Simulation summary

With HSE06 on r2SCAN geometries, we obtain for a Zn atom (bonded to 4 O; 3.78 Å from the defect) at an O vacancy holding one H (charge -1; as H on metal; the missing O was bonded to 1 In and 2 Ga; nearest metals Ga at 1.6 Å, In at 2.1 Å, Ga at 2.5 Å, Zn at 3.4 Å and In at 3.5 Å) in reduced-density amorphous InGaZnO4 (ρ = 5.53 g cm⁻³) (remark: such values missed their lab check; a learned potential made the glass; metals trap two of the electrons, and in HSE06 such forms are almost never as stable as charge +1; includes a lasting rearrangement of the glass) a quadrupole coupling C_Q of ⁶⁷Zn of 18.4 MHz.